{"compound": "C9H16B9NO", "space_group": "P-1", "method": "r2SCAN+rVV10", "number of 2p electrons per oxygen atom in filled states": 4.5, "occupied O 2p band center relative to the valence band maximum [eV]": -5.12, "number of 2p electrons per nitrogen atom in filled states": 3.9, "occupied N 2p band center relative to the valence band maximum [eV]": -6.11}
{"compound": "Rb2NbF6", "space_group": "P-3m1", "method": "r2SCAN shifted to the HSE06 gap", "n⊥c (λ = 589 nm)": 1.54, "refractive index along the c axis at 589 nm": 1.52}
{"compound": "W(PO4)F", "space_group": "C2/c", "method": "r2SCAN+U shifted to the HSE06 gap", "index of refraction at 589 nm along a principal axis tilted 50° from a": 1.80, "nb(589 nm)": 1.94, "refractive index (589 nm, 23° from c)": 1.95}
{"compound": "Ca2RhCuSn4", "space_group": "Amm2", "method": "DFT (r2SCAN)", "nearest-neighbour bond length d(Rh–Sn) [angstrom]": 2.73, "nearest-neighbour bond length d(Cu–Sn) [angstrom]": 2.74, "nearest-neighbour bond length d(Ca–Rh) [angstrom]": 3.06, "nearest-neighbour bond length d(Ca–Cu) [angstrom]": 3.09}